First-principles data

compound; case; functional; remark; result
the aqueous oxidation of the Si-H bond of SiF3-H by HO2⁻; 3 further explicit waters, etchant at 1 mol/L, multistep oxidation; ωB97M-V/SMD//B3LYP-D4; "this method missed its lab check; the change with temperature is unreliable; probably too high, as this functional overestimates saddles with a long O-O bond"; "Gibbs energy barrier at 80 °C (largest rise from the reactants or any minimum reached first, even off the path) 85.4 kJ/mol; log10 of the Eyring rate per bond in s⁻¹ (80 °C, 1 mol/L of etchant) 0.2"
the reaction Ni(Me-amd)* → Ni(CH3NC(CH2)NCH3)* + H* on Si-terminated NiSi2(111); Me-amd: N,N'-dimethylacetamidinate; rev-vdW-DF2; this method puts whole depositions too far uphill; reaction energy (each species adsorbed separately) 0.93 eV
gaseous C5F7 (SMILES FC1=[C]C(F)(F)C(F)(F)C1(F)F); -; ωB97M-V//ωB97X-D3(BJ); not checked against measurements; adiabatic ionization energy (the cation is rearranged) 7.87 eV
clean (0001) surface of ruthenium; "O atom (in CO; bonded to C) of the adsorbed product of the step Ni(CO)4 → Ni(CO)3* + CO*, coverage 0.99 per nm²"; r²SCAN ΔSCF on r²SCAN+rVV10 geometries; "not checked against measurements; the product may have lower forms"; "core-level O 1s binding-energy shift (relative to O bonded to C in gaseous Ni(CO)4, after adding the adsorbate-free surface's work function) -3.56 eV; initial-state part of the O 1s shift (relative to O bonded to C in gaseous Ni(CO)4, after adding the adsorbate-free surface's work function) -0.73 eV; final-state (screening) part of the O 1s shift (relative to O bonded to C in gaseous Ni(CO)4, after adding the adsorbate-free surface's work function) -2.83 eV"